DFT results

Within r2SCAN+rVV10, F/GaAs(110) with 3.0 F atoms nm⁻² adsorbed on the originally clean surface (periodic surface cell, 1.35 nm² in area) (remark: a rebuilt layer, which a real surface needn't reach) is found to have an avg. Bader partial charge prior to modification, surface Ga binding 1 added F of 0.70 e, a mean net atomic charge (Bader) after modification, surface Ga with 1 added F neighbors of 1.00 e, an avg. Ga-As back bond length, surface before modification, intact bonds, surface Ga with 1 added F of 2.438 Å and an average length of the unbroken Ga–As back bonds after surface modification, for surface Ga atoms with 1 added F attached of 2.439 Å.

HBr-adsorbed rutile GeO2(110) (surface density 1.9 HBr nm⁻², no preadsorbed species) (periodic surface cell, 1.07 nm² in area) was studied in r2SCAN+rVV10 (remark: sensitive to the slab's thickness), where its avg. Bader partial charge prior to modification, surface Ge binding 1 added Br equals 2.52 e, its mean net atomic charge (Bader) after modification, surface Ge with 1 added Br neighbors equals 2.40 e, its avg. Ge-O back bond length, surface before modification, intact bonds, surface Ge with 1 added Br equals 1.852 Å and its average length of the unbroken Ge–O back bonds after surface modification, for surface Ge atoms with 1 added Br attached equals 1.916 Å.

Within r2SCAN+rVV10, F/InP(110) with 2.7 F atoms nm⁻² adsorbed on the originally clean surface (periodic surface cell, 1.47 nm² in area) (remark: a rebuilt layer, which a real surface needn't reach) is found to have an initial mean Bader charge on lifted surface In with 2 bonds to added F of 0.87 e, a mean net Bader charge after modification, lifted surface In atoms bonded to 2 added F atoms of 1.47 e, an average length on the unmodified surface of the back bonds to P that stay intact, for surface In later lifted and bonded to 2 added F of 2.509 Å and a mean d(In–P) of intact back bonds after modification (lifted surface In bearing 2 added F) of 2.578 Å.

Within r2SCAN+rVV10, β-Si3N4(10-10) with 4.5 NH2 and 4.5 NH per nm², in which F has replaced 1.5 NH2 per nm² (periodic surface cell, 1.32 nm² in area) is found to have an avg. Bader partial charge prior to modification, surface Si binding 1 added F of 3.21 e, a mean net atomic charge (Bader) after modification, surface Si with 1 added F neighbors of 3.26 e, an avg. Si-N back bond length, surface before modification, intact bonds, surface Si with 1 added F of 1.733 Å and an average length of the unbroken Si–N back bonds after surface modification, for surface Si atoms with 1 added F attached of 1.710 Å.

the initially bare GaN(10-10) surface at HBr coverage of 2.0 nm⁻² (periodic surface cell, 0.99 nm² in area) was studied in r2SCAN+rVV10, where its avg. Bader partial charge prior to modification, surface N binding 1 added H equals -1.59 e, its mean net atomic charge (Bader) after modification, surface N with 1 added H neighbors equals -1.51 e, its avg. N-Ga back bond length, surface before modification, intact bonds, surface N with 1 added H equals 1.858 Å and its average length of the unbroken N–Ga back bonds after surface modification, for surface N atoms with 1 added H attached equals 1.934 Å.

Within r2SCAN+rVV10, the (110) surface of rutile SnO2, bare before adsorption, with 1.6 H per square nanometre (periodic surface cell, 1.29 nm² in area) (remark: electrons probably enter the slab's conduction band, so it's sensitive to the cell and method; sensitive to the slab's thickness) is found to have an avg. Bader partial charge prior to modification, surface O binding 1 added H of -1.22 e, a mean net atomic charge (Bader) after modification, surface O with 1 added H neighbors of -1.27 e, an avg. O-Sn back bond length, surface before modification, intact bonds, surface O with 1 added H of 1.978 Å and an average length of the unbroken O–Sn back bonds after surface modification, for surface O atoms with 1 added H attached of 2.117 Å.

Within r2SCAN+rVV10, α-quartz SiO2(10-10) with 7.6 vicinal silanols per nm², after adsorbing 6.1 HCl per nm² (periodic surface cell, 1.31 nm² in area) is found to have an avg. Bader partial charge prior to modification, surface Si binding 1 added Cl of 3.35 e, a mean net atomic charge (Bader) after modification, surface Si with 1 added Cl neighbors of 3.30 e, an avg. Si-O back bond length, surface before modification, intact bonds, surface Si with 1 added Cl of 1.620 Å and an average length of the unbroken Si–O back bonds after surface modification, for surface Si atoms with 1 added Cl attached of 1.615 Å.

initially bare Al(100), after adsorbing 9.4 N per nm² (1.27 nm² cell) was studied in r2SCAN+rVV10 (remark: a rebuilt layer, which a real surface needn't reach), where its avg. Bader partial charge prior to modification, surface Al binding 1 added N equals 0.00 e, its mean net atomic charge (Bader) after modification, surface Al with 1 added N neighbors equals 0.67 e, its mean interatomic distance, prior to modification, along the Al–Al back bonds that stay intact, for surface Al binding 1 added N equals 2.837 Å and its final mean length of surviving Al–Al back bonds at surface Al coordinated by 1 added N equals 2.946 Å.

Within r2SCAN+rVV10, diamond(100)-(2×1), with one H on each dimer atom, after replacing 15.8 H per nm² by Br (1.01 nm² cell) (remark: a rebuilt layer, which a real surface needn't reach) is found to have an avg. Bader partial charge prior to modification, surface C binding 1 added Br of 0.01 e, a mean net atomic charge (Bader) after modification, surface C with 1 added Br neighbors of -0.03 e, a mean interatomic distance, prior to modification, along the C–C back bonds that stay intact, for surface C binding 1 added Br of 1.561 Å and a final mean length of surviving C–C back bonds at surface C coordinated by 1 added Br of 1.503 Å.

the (0001) surface of AlN, three quarters of its topmost aluminum atoms capped by OH and the remainder by H2O, following adsorption of 6.0 HCl per square nanometer (periodic surface cell, 1.00 nm² in area) was studied in r2SCAN+rVV10 (remark: a rebuilt layer, which a real surface needn't reach; the polar slab has an unscreened field; the starting surface has a lower form), where its initial mean Bader charge on lifted surface Al with 2 bonds to added Cl equals 2.52 e and its mean net Bader charge after modification, lifted surface Al atoms bonded to 2 added Cl atoms equals 2.54 e.

hydroxylated α-Al2O3(1-102), with 4.1 terminal OH and 4.1 bridging OH per nm², after replacing 5.8 OH per nm² by Br (1.22 nm² cell) was studied in r2SCAN+rVV10 (remark: a rebuilt layer, which a real surface needn't reach; the starting surface has a lower form), where its avg. Bader partial charge prior to modification, surface Al binding 1 added Br equals 2.59 e, its mean net atomic charge (Bader) after modification, surface Al with 1 added Br neighbors equals 2.56 e, its avg. Al-O back bond length, surface before modification, intact bonds, surface Al with 1 added Br equals 1.907 Å and its average length of the unbroken Al–O back bonds after surface modification, for surface Al atoms with 1 added Br attached equals 1.928 Å.

bare Rh(111) following oxygen adsorption, 24.1 × 10¹⁴ cm⁻² O added (periodic surface cell, 0.75 nm² in area) was studied in r2SCAN+rVV10 (remark: a rebuilt layer, which a real surface needn't reach; r2SCAN+rVV10's magnetism here may be an artefact), where its initial mean Bader charge on lifted surface Rh with 4 bonds to added O equals -0.05 e, its mean net Bader charge after modification, lifted surface Rh atoms bonded to 4 added O atoms equals 1.12 e, its bond length d_avg before modification (unbroken backbonds to Rh neighbors, lifted surface Rh coordinated to 4 added O) equals 2.678 Å and its average length of the intact Rh–Rh back bonds after surface modification, for a lifted surface Rh bonded to 4 added O equals 2.852 Å.

Within r2SCAN+rVV10, the initially bare Cu2O(111) surface at HBr coverage of 4.8 nm⁻² (periodic surface cell, 1.24 nm² in area) (remark: a rebuilt layer, which a real surface needn't reach) is found to have an avg. Bader partial charge prior to modification, surface Cu binding 1 added Br of 0.51 e, a mean net atomic charge (Bader) after modification, surface Cu with 1 added Br neighbors of 0.46 e, a mean length of the intact back bonds to Cu, O before the modification (surface Cu bonded to 1 Br of the added atoms) of 2.425 Å and a mean length of the intact back bonds to Cu, O after the modification (surface Cu bonded to 1 Br of the added atoms) of 2.558 Å.

Within r2SCAN+rVV10, an otherwise bare amorphous InGaZnO4 slab carrying 6.0 adsorbed HCl per nm² (periodic surface cell, 1.16 nm² in area) (remark: a rebuilt layer, which a real surface needn't reach; one patch of a glass that a learned potential made) is found to have an initial mean Bader charge on lifted surface O with 2 bonds to added H of -1.22 e and a mean net Bader charge after modification, lifted surface O atoms bonded to 2 added H atoms of -1.20 e.

Within r2SCAN+rVV10, hydroxylated monoclinic ZrO2(001) with 7.5×10¹⁴ bridging OH/cm², after adsorbing 1.9×10¹⁴ HF/cm² (periodic surface cell, 1.07 nm² in area) is found to have an avg. Bader partial charge prior to modification, surface Zr binding 1 added F of 2.65 e, a mean net atomic charge (Bader) after modification, surface Zr with 1 added F neighbors of 2.74 e, an avg. Zr-O back bond length, surface before modification, intact bonds, surface Zr with 1 added F of 2.110 Å and an average length of the unbroken Zr–O back bonds after surface modification, for surface Zr atoms with 1 added F attached of 2.166 Å.

Ge(111) bearing one H per top Ge atom, following adsorption of 2.4 HCl per nm² (periodic surface cell, 1.25 nm² in area) was studied in r2SCAN+rVV10 (remark: a rebuilt layer, which a real surface needn't reach), where its avg. Bader partial charge prior to modification, surface Ge binding 1 added Cl equals 0.31 e, its mean net atomic charge (Bader) after modification, surface Ge with 1 added Cl neighbors equals 0.67 e, its mean interatomic distance, prior to modification, along the Ge–Ge back bonds that stay intact, for surface Ge binding 1 added Cl equals 2.438 Å and its final mean length of surviving Ge–Ge back bonds at surface Ge coordinated by 1 added Cl equals 2.429 Å.